{"formula": "Ni₂AuZn₃", "sg": "P4/mmm", "xc": "r2SCAN", "bare plasma frequency ωpl [eV]": 6.35, "root mean square (RMS) electron velocity on the Fermi surface [×10⁵ m/s]": 7.64, "product of resistivity and mean free path [×10⁻¹⁶ Ω m²]": 10.2, "lowest Drude plasma frequency [eV]": 6.01, "max. plasma freq. [eV]": 6.97, "product of bulk resistivity and mean free path (ρ0λ) along the optimal axis [×10⁻¹⁶ Ω m²]": 9.65}
{"formula": "Mg₂PtZn₃", "sg": "R3̄m", "xc": "r2SCAN", "bare plasma frequency ωpl [eV]": 6.12, "root mean square (RMS) electron velocity on the Fermi surface [×10⁵ m/s]": 9.66, "product of resistivity and mean free path [×10⁻¹⁶ Ω m²]": 13.1, "lowest Drude plasma frequency [eV]": 5.40, "max. plasma freq. [eV]": 6.45, "product of bulk resistivity and mean free path (ρ0λ) along the optimal axis [×10⁻¹⁶ Ω m²]": 11.7}
{"formula": "SrAu2In5", "sg": "Immm", "xc": "r2SCAN", "bare plasma frequency ωpl [eV]": 4.80, "root mean square (RMS) electron velocity on the Fermi surface [×10⁵ m/s]": 8.20, "product of resistivity and mean free path [×10⁻¹⁶ Ω m²]": 18.3, "lowest Drude plasma frequency [eV]": 4.30, "max. plasma freq. [eV]": 5.61, "product of bulk resistivity and mean free path (ρ0λ) along the optimal axis [×10⁻¹⁶ Ω m²]": 13.7}
{"formula": "La₂YHfAs₄", "sg": "P2/m", "xc": "r2SCAN+rVV10", "bare plasma frequency ωpl [eV]": 3.69, "root mean square (RMS) electron velocity on the Fermi surface [×10⁵ m/s]": 7.47, "product of resistivity and mean free path [×10⁻¹⁶ Ω m²]": 27.1, "lowest Drude plasma frequency [eV]": 3.62, "max. plasma freq. [eV]": 3.77, "product of bulk resistivity and mean free path (ρ0λ) along the optimal axis [×10⁻¹⁶ Ω m²]": 26.2}
{"formula": "hollandite KIr₄O₈", "sg": "C2/m", "xc": "r2SCAN", "bare plasma frequency ωpl [eV]": 1.11, "root mean square (RMS) electron velocity on the Fermi surface [×10⁵ m/s]": 1.50, "product of resistivity and mean free path [×10⁻¹⁶ Ω m²]": 63.6, "lowest Drude plasma frequency [eV]": 0.40, "max. plasma freq. [eV]": 1.43, "product of bulk resistivity and mean free path (ρ0λ) along the optimal axis [×10⁻¹⁶ Ω m²]": 42.1}
{"formula": "SbSe₂", "sg": "Cmcm", "xc": "r2SCAN+rVV10", "bare plasma frequency ωpl [eV]": 3.57, "root mean square (RMS) electron velocity on the Fermi surface [×10⁵ m/s]": 5.23, "product of resistivity and mean free path [×10⁻¹⁶ Ω m²]": 24.0, "lowest Drude plasma frequency [eV]": 2.59, "max. plasma freq. [eV]": 4.85, "product of bulk resistivity and mean free path (ρ0λ) along the optimal axis [×10⁻¹⁶ Ω m²]": 18.4}
{"formula": "Ca₂Au₈Sn", "sg": "C2/m", "xc": "r2SCAN", "bare plasma frequency ωpl [eV]": 5.39, "root mean square (RMS) electron velocity on the Fermi surface [×10⁵ m/s]": 8.59, "product of resistivity and mean free path [×10⁻¹⁶ Ω m²]": 15.4, "lowest Drude plasma frequency [eV]": 4.38, "max. plasma freq. [eV]": 6.19, "product of bulk resistivity and mean free path (ρ0λ) along the optimal axis [×10⁻¹⁶ Ω m²]": 12.1}
{"formula": "BaN₂F", "sg": "Pmmn", "xc": "r2SCAN", "bare plasma frequency ωpl [eV]": 0.44, "root mean square (RMS) electron velocity on the Fermi surface [×10⁵ m/s]": 1.94, "product of resistivity and mean free path [×10⁻¹⁶ Ω m²]": 529, "lowest Drude plasma frequency [eV]": 0.12, "max. plasma freq. [eV]": 0.67, "product of bulk resistivity and mean free path (ρ0λ) along the optimal axis [×10⁻¹⁶ Ω m²]": 253}
{"formula": "La₄ZrAs₅", "sg": "I4", "xc": "r2SCAN+rVV10", "bare plasma frequency ωpl [eV]": 2.72, "root mean square (RMS) electron velocity on the Fermi surface [×10⁵ m/s]": 5.68, "product of resistivity and mean free path [×10⁻¹⁶ Ω m²]": 38.3, "lowest Drude plasma frequency [eV]": 2.62, "max. plasma freq. [eV]": 2.89, "product of bulk resistivity and mean free path (ρ0λ) along the optimal axis [×10⁻¹⁶ Ω m²]": 33.9}
{"formula": "Mg₃Au₄Ga₂", "sg": "C2/m", "xc": "r2SCAN", "bare plasma frequency ωpl [eV]": 6.63, "root mean square (RMS) electron velocity on the Fermi surface [×10⁵ m/s]": 10.7, "product of resistivity and mean free path [×10⁻¹⁶ Ω m²]": 12.5, "lowest Drude plasma frequency [eV]": 6.38, "max. plasma freq. [eV]": 6.90, "product of bulk resistivity and mean free path (ρ0λ) along the optimal axis [×10⁻¹⁶ Ω m²]": 11.9}
{"formula": "Pd₄AlSi", "sg": "Pnma", "xc": "r2SCAN", "bare plasma frequency ωpl [eV]": 4.16, "root mean square (RMS) electron velocity on the Fermi surface [×10⁵ m/s]": 5.80, "product of resistivity and mean free path [×10⁻¹⁶ Ω m²]": 17.1, "lowest Drude plasma frequency [eV]": 3.52, "max. plasma freq. [eV]": 4.68, "product of bulk resistivity and mean free path (ρ0λ) along the optimal axis [×10⁻¹⁶ Ω m²]": 14.1}
{"formula": "YNi₄Ga₆", "sg": "P6̄m2", "xc": "r2SCAN", "bare plasma frequency ωpl [eV]": 4.78, "root mean square (RMS) electron velocity on the Fermi surface [×10⁵ m/s]": 5.28, "product of resistivity and mean free path [×10⁻¹⁶ Ω m²]": 12.7, "lowest Drude plasma frequency [eV]": 4.03, "max. plasma freq. [eV]": 6.02, "product of bulk resistivity and mean free path (ρ0λ) along the optimal axis [×10⁻¹⁶ Ω m²]": 8.30}